{"formula": "Hf4 In3 Ti2", "sg": "C2/m", "xc": "DFT (r2SCAN)", "magnetic moment [μB per atom]": 0.00}
{"formula": "Cu3 Nb1 S3 Se1", "sg": "R3m", "xc": "hybrid DFT (HSE06)", "calculated least direct gap [eV]": 3.00, "calculated band gap with spin-orbit coupling [eV]": 2.46}
{"formula": "Al1 Cu2 La5", "sg": "I4/mcm", "xc": "DFT (r2SCAN)", "states at the Fermi level [per eV per atom]": 1.07}
{"formula": "Ba1 Cr2 Ni1 O8", "sg": "R-3", "xc": "r²SCAN+U", "quadrupole coupling size (Ni) [MHz]": 0.309, "highest NQR line (Ni) [MHz]": 0.154, "field gradient Vzz (Cr) [×10²¹ V/m²]": 2.59, "field gradient's asymmetry (Cr)": 0.00, "quadrupole coupling size (Cr) [MHz]": 9.41, "highest NQR line (Cr) [MHz]": 4.70}
{"formula": "I2 S3 Tl8", "sg": "C2/m", "xc": "r²SCAN+rVV10", "mean Bader charge (Tl) [e]": 0.50, "mean Bader charge (S) [e]": -0.99, "mean Bader charge (I) [e]": -0.53}
{"formula": "PtAsO4", "sg": "I41md", "xc": "hybrid DFT (HSE06)", "calculated band gap with spin-orbit coupling [eV]": 0.00}
{"formula": "Ag1 Fe1 Mo2 O8", "sg": "C2/c", "xc": "r²SCAN+U", "magnetic moment [μB per atom]": 0.00}
{"formula": "Mg1 Ru1 Sn1 Zr1", "sg": "F-43m", "xc": "DFT (r2SCAN)", "electrons per atom (filled shells, Sn 5p)": 3.3, "band centre from the valence band top (filled shells, Sn 5p) [eV]": -3.34}
{"formula": "I4 K2 Mg1", "sg": "P2_1/m", "xc": "r²SCAN+rVV10", "formation energy [eV per atom]": -1.47}
{"formula": "Ba2IrN2", "sg": "I4/mmm", "xc": "DFT (r2SCAN)", "resistivity times mean free path along worst axis [×10⁻¹⁶ Ω m²]": 34.9, "spin polarisation of current [%]": 34}
{"formula": "SrRuSi", "sg": "P4/nmm", "xc": "DFT (r2SCAN)", "electrons per atom (filled shells, Ru 4d)": 7.7, "band centre from the Fermi level (filled shells, Ru 4d) [eV]": -2.49, "electrons per atom (filled shells, Si 3p)": 3.0, "band centre from the Fermi level (filled shells, Si 3p) [eV]": -3.10}
{"formula": "Cr2 H9 Na3", "sg": "P-3m1", "xc": "DFT (r2SCAN)", "Neel temperature [K]": 170, "mean field temperature [K]": 343, "Curie Weiss temperature [K]": -351, "magnon bandwidth [meV]": 60, "fastest magnon speed [km/s]": 19, "slowest magnon speed [km/s]": 8.7}
{"formula": "Co2 Na4 O5 Rb2", "sg": "P4_2/mnm", "xc": "r²SCAN+U", "electrons per atom (filled shells, Rb 4p)": 5.9, "band centre from the valence band top (filled shells, Rb 4p) [eV]": -11.27, "electrons per atom (filled shells, Co 3d)": 7.2, "band centre from the valence band top (filled shells, Co 3d) [eV]": -2.98, "electrons per atom (filled shells, O 2p)": 5.3, "band centre from the valence band top (filled shells, O 2p) [eV]": -2.25}
{"formula": "F6 K2 W1", "sg": "C2/m", "xc": "r²SCAN+U", "sizes of spin moments (with spin-orbit coupling, W) [μB]": 0.90}
{"formula": "La3 Pt4 Si4", "sg": "Immm", "xc": "DFT (r2SCAN)", "electrons per atom (filled shells, La 5d)": 2.1, "band centre from the Fermi level (filled shells, La 5d) [eV]": -2.74, "electrons per atom (filled shells, La 4f)": 0.2, "band centre from the Fermi level (filled shells, La 4f) [eV]": -2.12, "electrons per atom (filled shells, Pt 5d)": 8.9, "band centre from the Fermi level (filled shells, Pt 5d) [eV]": -3.92}
{"formula": "Mn1 N1 Ni2 Rh1", "sg": "P4/mmm", "xc": "DFT (r2SCAN)", "field gradient Vzz (Mn) [×10²¹ V/m²]": -6.27, "field gradient's asymmetry (Mn)": 0.00, "quadrupole coupling size (Mn) [MHz]": 50.0, "highest NQR line (Mn) [MHz]": 15.0, "field gradient Vzz (Ni) [×10²¹ V/m²]": 2.37, "field gradient's asymmetry (Ni)": 0.63}
{"formula": "Ba1 F4 Hg1", "sg": "C2/c", "xc": "hybrid DFT (HSE06)", "calculated least direct gap [eV]": 4.54, "calculated band gap with spin-orbit coupling [eV]": 4.38, "calculated least direct gap with spin-orbit coupling [eV]": 4.43}
{"formula": "MnRh3Ga4", "sg": "P4/mmm", "xc": "DFT (r2SCAN)", "bulk modulus [GPa]": 162}
{"formula": "V5MoCr4", "sg": "P4/mmm", "xc": "DFT (r2SCAN)", "resistivity times mean free path along worst axis [×10⁻¹⁶ Ω m²]": 25.9}
{"formula": "MgGaAl", "sg": "P-6m2", "xc": "DFT (r2SCAN)", "states at the Fermi level [per eV per atom]": 0.32}
{"formula": "Na6Sn2Se7", "sg": "C2/c", "xc": "r²SCAN+rVV10", "electron mass (at 3° from [101]) [m_e]": 0.38, "electron mass (across that direction) [m_e]": 0.30}
{"formula": "Co1 Hf1 Sc1 Zn1", "sg": "P4mm", "xc": "DFT (r2SCAN)", "volume [Å³ per atom]": 17.0}
{"formula": "Au1 Pd5 Sc4", "sg": "C2/m", "xc": "DFT (r2SCAN)", "reflectance (450 nm) [%]": 37, "reflectance (550 nm) [%]": 46, "reflectance (633 nm) [%]": 46, "reflectance (650 nm) [%]": 48}
{"formula": "Ca1 Sb2 Sn2", "sg": "Cmcm", "xc": "r²SCAN+rVV10", "states at Fermi level with spin-orbit coupling [per eV per atom]": 0.32}